Simulation summary

Crystal; Space group; Method; Result
Ba3IrN3; P63/m; r2SCAN; "Ba 5d projected DOS at the Fermi level (states/eV per Ba atom) 0.24; Ir 5d projected DOS at the Fermi level (states/eV per Ir atom) 0.49; N 2p projected DOS at the Fermi level (states/eV per N atom) 0.22"
BaMgSnAs2; Cmc21, orthorhombic; r2SCAN+rVV10; "C44 13.8 GPa; C55 16.6 GPa; C66 29.5 GPa"
MoCrFe4; F-43m, cubic; r2SCAN; enthalpy of formation 0.20 eV/atom
Cu2CoF9; C2/m, monoclinic; r2SCAN+U; total magnetic moment per atom 0.00 Bohr magnetons per atom